Simulation summary

crystal  space group  system  functional  remark  result
1T-hafnium disulphide  -  P = 4 GPa  r2SCAN+D3(BJ)  -  change in cell volume -8.257 %
Ti2VSi3 (titanium vanadium silicide)  No. 38  P = 4 GPa  HISS  -  density of electronic states g(E) within roughly 0.2 eV on either side of the Fermi level 0.278 states/eV per atom
HfPdAgGa intermetallic  No. 216  -  vdW-DF2  -  computed band gap 0.00 eV
NbAgCu4 intermetallic  No. 216  -  hybrid DFT (HSE06)  -  density of electronic states g(E) within roughly 0.2 eV on either side of the Fermi level 0.338 states/eV per atom
WPt2Cu intermetallic  No. 123  biaxial ε∥ = +0.75%, (100) plane  DFT-PBEsol  -  minimum optical phonon frequency ω_min at the Γ point (imaginary modes negative) 98.35 cm-1
Ca2SnO4 (dicalcium stannate)  No. 55  biaxial ε∥ = +1.5%, (001) plane  hybrid DFT (HSE06)  -  minimum optical phonon frequency ω_min at the Γ point (imaginary modes negative) 103.7 cm-1
Ga2TaAsO8  No. 65  -  DFT (r2SCAN)  -  minimum optical phonon frequency ω_min at the Γ point (imaginary modes negative) -64.42 cm-1; mean electronic dielectric constant ε∞ 4.556; isotropically averaged refractive index n(λ → ∞) 2.135
BaMnSnSb (barium manganese tin antimonide)  No. 63  -  PBEsol+SOC  -  maximum magnitude of the site-projected orbital moment 0.038 Bohr magnetons
Ti3Mn2Pd intermetallic  No. 123  with the lattice vectors of Hf3Mn2Pd  hybrid DFT (HSE06)  -  density of electronic states g(E) within roughly 0.2 eV on either side of the Fermi level 0.186 states/eV per atom
MgScHf intermetallic  No. 107  -  LDA+SOC  -  density of electronic states g(E) within roughly 0.2 eV on either side of the Fermi level 0.744 states/eV per atom; average vF 2.782 10⁵ m/s
HfTe (hafnium telluride)  No. 109  -  DFT-PBEsol  without LO-TO splitting  ω_max(Γ) 191 cm-1
LiBiSSe  No. 160  -  DFT-PBEsol  -  C33 62.28 GPa; C44 22.16 GPa; Hill-averaged Poisson ratio 0.257; aggregate compressional wave velocity VP 3.547 km s⁻¹; transverse wave speed cT in a polycrystalline solid 2.030 km s⁻¹; Debye temperature ΘD from the average sound velocity 239.3 K